Calculated properties

* gaseous SnMe4, name: tetramethyltin: binary-encounter-Bethe (BEB) theory on G0W0 levels//ωB97X-D3(BJ) (remark: not checked against measurements) total electron-impact ionization cross section at 100 eV 16.6 Å², total electron-impact ionization cross section at 200 eV 12.7 Å², total electron-impact ionization cross section at 500 eV 7.23 Å², total electron-impact ionization cross section at 1000 eV 4.32 Å²
* gaseous GeCl3(OiPr), name: trichloro(isopropoxy)germane: binary-encounter-Bethe (BEB) theory on G0W0 levels//ωB97X-D3(BJ) (remark: not checked against measurements) total electron-impact ionization cross section at 100 eV 22.1 Å², total electron-impact ionization cross section at 200 eV 17.3 Å², total electron-impact ionization cross section at 500 eV 10.1 Å², total electron-impact ionization cross section at 1000 eV 6.07 Å²
* gaseous BCl3(py), name: trichloro(pyridine)boron: binary-encounter-Bethe (BEB) theory on G0W0 levels//ωB97X-D3(BJ) (remark: not checked against measurements) total electron-impact ionization cross section at 100 eV 24.3 Å², total electron-impact ionization cross section at 200 eV 19.0 Å², total electron-impact ionization cross section at 500 eV 11.0 Å², total electron-impact ionization cross section at 1000 eV 6.63 Å²
* gaseous AlH3(NMe3), name: trihydrido(trimethylamine)aluminium: binary-encounter-Bethe (BEB) theory on G0W0 levels//ωB97X-D3(BJ) (remark: not checked against measurements) total electron-impact ionization cross section at 100 eV 14.8 Å², total electron-impact ionization cross section at 200 eV 11.5 Å², total electron-impact ionization cross section at 500 eV 6.59 Å², total electron-impact ionization cross section at 1000 eV 3.96 Å²
* gaseous OsOCl4, name: tetrachlorooxoosmium: binary-encounter-Bethe (BEB) theory on G0W0 levels//ωB97X-D3(BJ) (remark: not checked against measurements) total electron-impact ionization cross section at 100 eV 19.3 Å², total electron-impact ionization cross section at 200 eV 15.2 Å², total electron-impact ionization cross section at 500 eV 8.90 Å², total electron-impact ionization cross section at 1000 eV 5.38 Å²
* gaseous CuCl(CO), name: carbonylchlorocopper: binary-encounter-Bethe (BEB) theory on G0W0 levels//ωB97X-D3(BJ) (remark: not checked against measurements) total electron-impact ionization cross section at 100 eV 9.46 Å², total electron-impact ionization cross section at 200 eV 8.43 Å², total electron-impact ionization cross section at 500 eV 5.60 Å², total electron-impact ionization cross section at 1000 eV 3.61 Å²
* gaseous SiHMe3, name: trimethylsilane: binary-encounter-Bethe (BEB) theory on G0W0 levels//ωB97X-D3(BJ) (remark: not checked against measurements) total electron-impact ionization cross section at 100 eV 12.9 Å², total electron-impact ionization cross section at 200 eV 9.92 Å², total electron-impact ionization cross section at 500 eV 5.66 Å², total electron-impact ionization cross section at 1000 eV 3.39 Å²
* gaseous SnFCl, name: chlorofluorotin: binary-encounter-Bethe (BEB) theory on G0W0 levels//ωB97X-D3(BJ) (remark: not checked against measurements) total electron-impact ionization cross section at 100 eV 8.09 Å², total electron-impact ionization cross section at 200 eV 6.40 Å², total electron-impact ionization cross section at 500 eV 3.76 Å², total electron-impact ionization cross section at 1000 eV 2.28 Å²
* gaseous PO2Br, name: bromodioxophosphorus: binary-encounter-Bethe (BEB) theory on G0W0 levels//ωB97X-D3(BJ) (remark: not checked against measurements) total electron-impact ionization cross section at 100 eV 8.98 Å², total electron-impact ionization cross section at 200 eV 7.35 Å², total electron-impact ionization cross section at 500 eV 4.42 Å², total electron-impact ionization cross section at 1000 eV 2.70 Å²